First-principles data

| compound | case | method | remark | result |
|---|---|---|---|---|
| amorphous ternary oxide containing indium and gallium in a mole ratio of 1 to 2 | In atom (neighbours O at 2.12, 2.14, 2.15, 2.15 and 2.18 Å; nearest metal Ga at 2.99 Å; 4.32 Å from the defect) at an O vacancy holding one H (charge 0; as H on metal; the missing O was bonded to 1 In and 2 Ga; nearest metals Ga at 1.8 Å, In at 2.2 Å, Ga at 2.3 Å, Ga at 3.3 Å and Ga at 3.7 Å) | r²SCAN | not checked against measurements; a learned potential made the glass; this method's Ga and In couplings were 30 to 70% too small in two measured radicals; the isotropic part lacks core polarization; this form is never the stable one in HSE06 | Fermi contact term for ¹¹⁵In 195 MHz; principal hyperfine parameter A_ii of ¹¹⁵In (smallest in magnitude) 191 MHz; principal ¹¹⁵In hyperfine coupling constant of intermediate magnitude 191 MHz; ¹¹⁵In hyperfine interaction along the principal axis of strongest coupling 204 MHz |
| the reaction SiCl2F* → SiClF* + Cl* on Si-terminated ZrSi2(021) (axes c < a < b) | - | optB88-vdW//rev-vdW-DF2 | the same calculation in rev-vdW-DF2 missed its lab check; the saddle has no imaginary mode on a rigid slab; the barrier may be too low, as DFT didn't follow the whole path | activation energy from the adsorbed reactant 0.44 eV |